Calculated properties

Ga$_4$YZr in No. 71 by DFT-r2SCAN → absorption cross section per unit volume of a small sphere in water from 400 to 700 nm 12 μm²/μm³, absorption cross section per unit volume of a small sphere in water from 700 to 1350 nm 5.0 μm²/μm³
S$_5$Sn$_4$ in No. 87 by r2SCAN+rVV10 → absorption cross section per unit volume of a small sphere in water from 400 to 700 nm 7.9 μm²/μm³, absorption cross section per unit volume of a small sphere in water from 700 to 1350 nm 12 μm²/μm³
Mg2Rh5AuB2 in P4/mbm by DFT-r2SCAN → absorption cross section per unit volume of a small sphere in water from 400 to 700 nm 17 μm²/μm³, absorption cross section per unit volume of a small sphere in water from 700 to 1350 nm 4.6 μm²/μm³
Ga$_2$In$_2$Sn in No. 12 by DFT-r2SCAN → absorption cross section per unit volume of a small sphere in water from 400 to 700 nm 5.6 μm²/μm³, absorption cross section per unit volume of a small sphere in water from 700 to 1350 nm 1.7 μm²/μm³
Sc2Ni2Sn in Cmmm by DFT-r2SCAN → absorption cross section per unit volume of a small sphere in water from 400 to 700 nm 15 μm²/μm³, absorption cross section per unit volume of a small sphere in water from 700 to 1350 nm 5.6 μm²/μm³
Mg$_2$ScZn$_3$ in No. 123 by DFT-r2SCAN → absorption cross section per unit volume of a small sphere in water from 400 to 700 nm 14 μm²/μm³, absorption cross section per unit volume of a small sphere in water from 700 to 1350 nm 3.2 μm²/μm³
Fe$_3$Sc$_2$Sn in No. 194 by DFT-r2SCAN → absorption cross section per unit volume of a small sphere in water from 400 to 700 nm 16 μm²/μm³, absorption cross section per unit volume of a small sphere in water from 700 to 1350 nm 3.9 μm²/μm³
CaCo$_2$Si in No. 166 by DFT-r2SCAN → absorption cross section per unit volume of a small sphere in water from 400 to 700 nm 20 μm²/μm³, absorption cross section per unit volume of a small sphere in water from 700 to 1350 nm 6.5 μm²/μm³
Ga$_2$NiSc in No. 63 by DFT-r2SCAN → absorption cross section per unit volume of a small sphere in water from 400 to 700 nm 16 μm²/μm³, absorption cross section per unit volume of a small sphere in water from 700 to 1350 nm 5.2 μm²/μm³
Ca$_3$Ir$_2$Sn$_4$ in No. 12 by DFT-r2SCAN → absorption cross section per unit volume of a small sphere in water from 400 to 700 nm 19 μm²/μm³, absorption cross section per unit volume of a small sphere in water from 700 to 1350 nm 5.9 μm²/μm³
MgRuSn in No. 129 by DFT-r2SCAN → absorption cross section per unit volume of a small sphere in water from 400 to 700 nm 17 μm²/μm³, absorption cross section per unit volume of a small sphere in water from 700 to 1350 nm 4.6 μm²/μm³
Fe$_4$NbV in No. 216 by DFT-r2SCAN → absorption cross section per unit volume of a small sphere in water from 400 to 700 nm 12 μm²/μm³, absorption cross section per unit volume of a small sphere in water from 700 to 1350 nm 3.4 μm²/μm³